| crystal | space group | method | electron band mass [m₀] |
|---|---|---|---|
| Ac₂H₄Se | R3̄m, rhombohedral | r2SCAN meta-GGA | 1.10 |
| C₅H₆O₃ | P2₁/c, monoclinic | r2SCAN+rVV10 | 12.00 |
| Sr₂FeInO₅ | Cmc2₁, orthorhombic | r2SCAN+U | 14.00 |
| trichromium tetroxide | I4₁/amd, tetragonal | r2SCAN+U | 1.40 |